We ran DFT (LDA) on the (010) surface of YGe2NbO6 (Amm2) (12.4 Å film) and found that its electron affinity χ is 3.52 eV.

When a (110) slab of cubic PdFr$_{2}$H$_{6}$ (Fm$\bar{3}$m, cubic) (6.4 Å thick film) is calculated with DFT-HSE06, the electron affinity χ is 1.03 eV.

We ran HSEsol on a (010) slab of monoclinic Ge$_{2}$Si$_{5}$C (Cm, monoclinic) (5.5 Å thick film) (remark: doubtful: the cells may differ in a second way, such as a distortion that only some of them made, so their differences needn't come from the stated change) and found that its electron affinity χ is 4.70 eV.

We ran DFT-PBEsol on the (001) surface of TaTi2O6 (P42/mnm) (17.9 Å film) and found that its electron affinity χ is 3.68 eV.